Sc₂AuGaTe₅ in P3m1, trigonal, neutral interstitial gold (Auᵢ), supercell of 36 atoms; rev-vdW-DF2; density of states N(E) averaged over approximately EF ± 0.4 eV: 0.342 states/eV per atom
NbMoS₃ in P2₁/m, monoclinic; rVV10; density of states N(E) averaged over approximately EF ± 0.4 eV: 0.392 states/eV per atom
delta-MoN in P6₃mc, hexagonal, substitutional chlorine impurity at the nitrogen site (ClN) (site 2 of 2), substitution level 1/16; DFT (PBEsol); density of states N(E) averaged over approximately EF ± 0.4 eV: 0.435 states/eV per atom
GaAl2 in P-3m1, Ge substituting for Ga, 1 in 9; PBE+D3(BJ) (remark: doubtful); density of states N(E) averaged over approximately EF ± 0.4 eV: 0.303 states/eV per atom
Ti₃VO₈ in Cmmm, orthorhombic, substitutional bismuth impurity at the titanium site (Bi(Ti)) (site 1 of 2), substitution level 1/6; LAK (remark: doubtful); density of states N(E) averaged over approximately EF ± 0.4 eV: 0.065 states/eV per atom; spin polarization near the Fermi level: 22.02 %
AgAu7 in Fm-3m, neutral Ag vacancy, 32-atom cell; DFT (PBE); density of states N(E) averaged over approximately EF ± 0.4 eV: 0.290 states/eV per atom
WReO6 in P4/mmm, neutral H interstitial, 32-atom cell; DFT (r2SCAN); density of states N(E) averaged over approximately EF ± 0.4 eV: 0.191 states/eV per atom
ZrNi5 in F-43m, neutral Zr vacancy, 24-atom cell; optB88-vdW (remark: doubtful); density of states N(E) averaged over approximately EF ± 0.4 eV: 1.335 states/eV per atom